| Crystal | Symmetry | Case | Theory | Result |
|---|---|---|---|---|
| LiZn2AlO4 | I-42m, #121 | - | MACE-MPA-0 (machine-learned potential) | Hill-averaged shear modulus GH 49.77 GPa; E_VRH 130.4 GPa; elastic stiffness constant C11 148.0 GPa; elastic stiffness constant C12 89.90 GPa; elastic stiffness constant C13 101.6 GPa; elastic stiffness constant C33 147.1 GPa |
| GaB2NAs2 | P3m1, #156 | - | DFT (PBEsol) | Hill-averaged shear modulus GH 109.6 GPa; E_VRH 261.6 GPa; elastic stiffness constant C11 311.4 GPa; elastic stiffness constant C12 62.60 GPa; elastic stiffness constant C13 47.15 GPa; elastic stiffness constant C33 342.4 GPa |
| NaLiCo2O4 | R-3m, #166 | 1 + 1 superlattice | PET-MAD-S 1.6+D3(BJ) (machine-learned potential) | Hill-averaged shear modulus GH 96.38 GPa; E_VRH 239.1 GPa; elastic stiffness constant C11 347.3 GPa; elastic stiffness constant C12 97.07 GPa; elastic stiffness constant C13 69.08 GPa; elastic stiffness constant C33 243.8 GPa |
| Ca3TaN3 | Cmcm, #63 | - | DFT (PBEsol) | Hill-averaged shear modulus GH 47.28 GPa; E_VRH 120.0 GPa; ν_VRH 0.269; longitudinal sound velocity vl (polycrystalline) 5.540 km/s; transverse wave speed cT in a polycrystalline solid 3.114 km/s |
| ZrTeHCl | R3m, #160 | - | SevenNet-0+D3(BJ) (machine-learned potential) | Hill-averaged shear modulus GH 13.32 GPa; E_VRH 35.54 GPa; elastic stiffness constant C11 69.49 GPa; elastic stiffness constant C12 28.63 GPa; elastic stiffness constant C13 20.20 GPa; elastic stiffness constant C33 50.00 GPa |
| BaAu2P4 | I4/mmm, #139 | - | PET-OMat-S (machine-learned potential) | Hill-averaged shear modulus GH 24.30 GPa; E_VRH 65.49 GPa; ν_VRH 0.348 |
| BaSr2As2 | P-3m1, #164 | - | r2SCAN meta-GGA | Hill-averaged shear modulus GH 16.60 GPa; E_VRH 42.51 GPa; elastic stiffness constant C11 59.47 GPa; elastic stiffness constant C12 28.14 GPa; elastic stiffness constant C13 24.52 GPa; elastic stiffness constant C33 32.95 GPa |
| TiPtAl2 | Fm-3m, #225 | - | PET-OMat-S (machine-learned potential) | Hill-averaged shear modulus GH 40.63 GPa; E_VRH 110.9 GPa; elastic stiffness constant C11 177.0 GPa; elastic stiffness constant C12 117.0 GPa; elastic stiffness constant C44 49.74 GPa; ν_VRH 0.365 |